{"formula": "Mg₃Cd₂HgTe₆", "sg": "Cm, No. 8", "case": "ε_[100] = -1.5%, uniaxial", "xc": "HSE06", "lattice constant a [Å]": 16.78, "lattice constant b [Å]": 4.629, "lattice constant c [Å]": 11.02, "density [g/cm³]": 5.091, "mean distance to the nearest neighbour [Å]": 2.807, "shortest distance from Te to its first shell of neighbours [Å]": 2.791}
{"formula": "Ti₂VCN₂", "sg": "I4mm, No. 107", "case": "at a pressure of 8 GPa", "xc": "PBEsol", "density of states within about 0.4 eV of the Fermi level [states/eV per atom]": 0.454}
{"formula": "BaPdSiGe₂", "sg": "I4mm, No. 107", "xc": "LDA", "density of states within about 0.2 eV of the Fermi level [states/eV per atom]": 0.390}
{"formula": "Li₂CaGe", "sg": "Fm3̄m, No. 225", "xc": "r²SCAN", "volume [Å³ per atom]": 17.9}
{"formula": "tetrafluoromethane phase II", "xc": "DSH", "calculated band gap [eV]": 17.57}
{"formula": "Ti₃Sn", "sg": "Pmmn, No. 59", "case": "ε_[001] = +2%, uniaxial", "xc": "MS-B86bl", "calculated band gap [eV]": 0.00}
{"formula": "Cs2NiBrCl5", "sg": "I4mm", "case": "+1.2% biaxial strain in the (001) plane", "xc": "r²SCAN", "remark": "doubtful", "hole mass (harmonic mean over directions) [m_e]": 1.693}
{"formula": "Nb3B2", "sg": "P4/mbm", "xc": "PBEsol", "volume [Å³ per atom]": 12.4}
{"formula": "InY₂Al₄N₇", "sg": "R3m, No. 160", "xc": "r²SCAN", "mean electron mass [electron masses]": 0.29}
{"formula": "CrRh5", "sg": "P4/mmm", "case": "+2.4% uniaxial strain along [100]", "xc": "r²SCAN", "volume [Å³ per atom]": 13.5}
{"formula": "CaPtS₃", "sg": "P6₃/mmc, No. 194", "xc": "r²SCAN", "density [g/cm³]": 5.022, "mean distance to the nearest neighbour [Å]": 2.544, "lattice constant a [Å]": 6.347, "lattice constant c [Å]": 6.281, "mean distance from the S site to its 2 nearest neighbours [Å]": 2.387}
{"formula": "ZrAg₃S₄", "sg": "P4̄3m, No. 215", "xc": "r²SCAN", "bulk modulus [GPa]": 25}